DFT results

Formula	Case	Method	Remark	Result
Al(C2H5)3F* + TiF3* → Al(C2H5)2F* + Ti(C2H5)F3* step on the (110) surface of Al3Ti with Al termination	-	rev-vdW-DF2	this method puts whole depositions too far uphill	reaction energy at infinite separation of the adsorbed species -0.82 eV
decomposition step of surface-bound cyclic CCHCHCH(O)CHCH to cyclic CCCHCH(O)CHCH plus adsorbed H on Ru(10-15)	-	RPBE//rev-vdW-DF2	not checked against measurements	reaction energy at infinite separation of the adsorbed species 0.06 eV
the reaction CHCHCHCHCHC* → CHCHCHC* + C2H2* on Al-terminated γ-TiAl(110)	-	rev-vdW-DF2	not checked against measurements	reaction energy at infinite separation of the adsorbed species -0.67 eV
decomposition of surface-bound W(C2H4)Br to surface-bound W(C2H4) and bromine adatom on W(110)	-	r²SCAN+rVV10//rev-vdW-DF2	this method puts whole depositions too far uphill	reaction energy at infinite separation of the adsorbed species 0.27 eV
dissociation of adsorbed BI into adsorbed B and I on Mo(110)	-	optB88-vdW//rev-vdW-DF2	not checked against measurements	reaction energy at infinite separation of the adsorbed species -0.96 eV
otherwise clean (001) surface of Si0.25Ge0.75, 2×1 reconstructed	reaction Cl* + H* → HCl(g) (recombinative desorption) at the two atoms of one dimer (Si-Cl and Si-H), 2.51 nm² cell	rev-vdW-DF2//r²SCAN+rVV10	not checked against measurements; one random arrangement of the alloy	energy of reaction to the separated products 2.56 eV
hydroxylated α-cristobalite SiO2(101) with 4.9 single silanols per nm²	reaction O-Zr(NMe2)3* → O-Zr(NMe2)(NMeCH2)* + HNMe2 (hydrogen transfer between ligands; following O-H* + Zr(NMe2)4 → O-Zr(NMe2)3* + HNMe2; the grafted Zr is bonded to one O and one OH of the surface), 1.63 nm² cell	r²SCAN+rVV10	not checked against measurements; other bonds change too	energy of reaction to the separated products 0.90 eV; reaction energy to the adsorbed products, before desorption 0.30 eV; desorption energy of the gaseous product 0.60 eV
the reaction Rh(acac)(cod)* → Rh(acac)* + cod* on Rh(111)	acac: acetylacetonate, cod: 1,5-cyclooctadiene	optB88-vdW//rev-vdW-DF2	this method puts whole depositions too far uphill	reaction energy at infinite separation of the adsorbed species 0.83 eV
TiCl4* dissociation to TiCl3* and Cl* on C54-phase TiSi2(131) with mixed Si/Ti termination (indexed with a < b < c)	-	optB88-vdW//rev-vdW-DF2	this method puts whole depositions too far uphill	reaction energy at infinite separation of the adsorbed species -1.11 eV
surface reaction CHCHCHCHC(ads) + O(ads) → CCHCHCHC(ads) + OH(ads) on Ir(111)	-	optB88-vdW//rev-vdW-DF2	not checked against measurements	reaction energy at infinite separation of the adsorbed species 0.05 eV
decomposition of surface-bound CHNH2 to surface-bound CHNH and hydrogen adatom on Cu(111)	-	RPBE//rev-vdW-DF2	not checked against measurements	reaction energy at infinite separation of the adsorbed species 0.28 eV
bare silicon (001) wafer surface, 2×1 reconstructed	reaction Si3H8(g) → Si2H5* + SiH3* (dissociative adsorption; the two halves go to facing atoms of two dimer rows) at whichever two nearby dimer atoms give the lowest path (bare Si and bare Si), 2.36 nm² cell	RPBE//r²SCAN+rVV10	not checked against measurements; a state with two lone dangling bonds may have a lower, spin-polarized form	energy of the product relative to the separated reactants -1.18 eV